We ran HSE06 on Tl_Pb (site 2 of 3) in Pb₄Sn₄Se₃Te₅ (space group Cm, no. 8) (Tl doping level: 12.5%) and found that its computed gap between filled and empty levels is 0.000 eV.
We ran r²SCAN on Pb4Sn4Se2SbTe5 (space group R3m) (middle pair) and found that its computed gap between filled and empty levels is 0.000 eV.
When V_C (q = 0) (next to 2 C) in C₃Se₂Cl₄ (space group P2₁/m, no. 11) (supercell size: 36 atoms) is calculated with HSE06+D3(BJ), the computed gap between filled and empty levels is 1.158 eV, the net spin moment of the cell is 0.000 μB and the largest spin moment on one atom is 0.498 μB.
When Cd₂Al₇GeAs₈S₂ (space group R3m, no. 160) (mid pair) is calculated with GGA-PBEsol, the computed gap between filled and empty levels is 0.000 eV.
We ran LDA on V_Sb (q = 0) (site 3 of 5) in Ga₄Al₆P₅Sb₅ (space group P1, no. 1) (supercell size: 40 atoms) and found that its computed gap between filled and empty levels is 0.000 eV.
We ran HSE06 on a neutral Se vacancy (next to 4 Pb and 2 Sn) in Pb2SnSeTe2 (space group P1) (24-atom cell) and found that its computed gap between filled and empty levels is 0.086 eV.
When V_Nb (q = 0) (site 2 of 2) in MgZrNb₂O₈ (space group P2, no. 3) (supercell size: 48 atoms) is calculated with MS0, the computed gap between filled and empty levels is 1.285 eV.
When V_P (q = 0) (4-fold site) in SrP₄ (space group P2₁/c, no. 14) (supercell size: 30 atoms) is calculated with DSH, the computed gap between filled and empty levels is 0.720 eV, the net spin moment of the cell is 1 μB and the largest spin moment on one atom is 0.265 μB.
When a neutral As vacancy (next to 3 Ga and 1 In) in In3Ga4As2Sb5 (space group P1) (28-atom cell) is calculated with HSE06, the computed gap between filled and empty levels is 0.000 eV.
When P substituting for Se (next to 1 Ag and 3 Pt) in Pt2AgSe4 (space group P2/m) (1 in 16) is calculated with optB88-vdW, the computed gap between filled and empty levels is 0.000 eV.
We ran SCAN+rVV10 on InGa₄AsSb₄ (space group Cm, no. 8) (remark: doubtful: the k-points may have missed a band edge, or a crossing of bands) and found that its computed gap between filled and empty levels is 0.122 eV.
When Au_Sn (q = 0) in SrAu₄Sn (space group F4̄3m, no. 216) (supercell size: 24 atoms) is calculated with r²SCAN, the computed gap between filled and empty levels is 0.000 eV.